Simulation summary

compound; symmetry; case; experiment; functional; remark; result
thortveitite-type Y2Si2O7; -; -; -; PBEsol0; -; theoretical E_gap 7.13 eV
ordered Sn0.1Si0.4Ge0.5; Cm; +1.5% uniaxial strain along [010], other dimensions held; -; GFN1-xTB (tight binding); -; "ΔE vs. the undeformed cell 2.041 meV/atom; longitudinal stress in uniaxial tension (+) or compression (−) 1.801 GPa"
MoSSe; P6_3mc; +0.8% biaxial strain in the (0001) plane; -; MACE-MPA-0+D3(BJ) (machine-learned potential); -; "ΔE vs. the undeformed cell 2.093 meV/atom; half-trace of the in-plane stress tensor (compression negative) 2.186 GPa"
ordered InCl0.75Br0.25; P4/mmm; at 3 GPa; -; optB88-vdW; doubtful; mh* (harmonic average over directions) 0.210 m0
In6GeSSe4; -; isolated sheet; -; SevenNet-0 (machine-learned potential); doubtful: it includes the strain energy of another functional's geometry; ΔEf -0.33 eV per atom
orthorhombic perovskite BaTiO3; -; -2.4% biaxial strain in the (001) plane, other dimensions held; "unstrained BaTiO3 (P4mm): electronic permittivity 5.76 (approximate, square of visible refractive index 2.4); unstrained BaTiO3 (orthorhombic, Amm2): refractive index 2.395 (at 589 nm, least principal value)"; DFT-PBEsol; -; "frequency of the lowest Γ-point optical mode (negative values denote imaginary frequencies) 180.7 cm⁻¹; mean electronic dielectric constant ε∞ 6.249; mean long-wavelength refractive index 2.500"
ordered W0.5Mo0.5; Amm2; +0.75% uniaxial strain along [010]; -; EAM (force field); -; "ΔE vs. the undeformed cell 1.053 meV/atom; longitudinal stress in uniaxial tension (+) or compression (−) 2.830 GPa"
In2AlP2As; P3m1; at 6 GPa; -; DFT-PBEsol; -; atomic volume 22.7 A^3/atom
B2 AuTi; Pm-3m; -; -; DFT-PBE; -; bulk modulus 134 GPa
HfZrTi2Te8; P2/m; -; -; optB88-vdW; -; ΔEf -0.91 eV per atom
PbSi5Ge6; C2; -; -; SevenNet-l3i5 (machine-learned potential); -; frequency of the lowest Γ-point optical mode (negative values denote imaginary frequencies) 65.29 cm⁻¹
lead zinc sulfide PbZnS2; R-3m; -; -; DFT-PBE; doubtful: the gap is so narrow that the bands may be inverted; me* 0.21 m0
magnesium copper tin sulfide MgCu2SnS4; I-4; +0.75% uniaxial strain along [001]; -; PBE+D3(BJ); -; mh* (harmonic average over directions) 0.337 m0
MoP2; C2/m; -; -; DFT-PBE; doubtful: it includes the strain energy of another functional's geometry; ΔEf -0.51 eV per atom
NaPF4; R-3m; -; -; PET-MAD-S 1.6+D3(BJ) (machine-learned potential); without LO-TO splitting; maximum zone-center phonon frequency (no LO-TO splitting) 448 cm⁻¹
LuTl3; Pm-3m; -; -; PBE+D4; doubtful; mean density of states in a window of roughly ±0.2 eV centred on EF 0.495 states/eV per atom